Simulation summary

formula	space group	case	method	remark	principal ¹⁷O hyperfine value (smallest in size) [MHz]	principal ¹⁷O hyperfine value (middle in size) [MHz]	principal ¹⁷O hyperfine value (largest in size) [MHz]	core-polarization part of the isotropic ¹⁷O hyperfine coupling [MHz]
monoclinic ZrO2	P21/c	Ir on Zr's site, charge +1, spin 1, about C1 symmetry, nucleus: O with 1 Ir at 1.98 Å and 2 Zr at 2.20 to 2.22 Å, 1.98 Å from the atom with the most spin	DFT-HSE06	the ground state is unsure	3.62	5.14	-23.9	6.75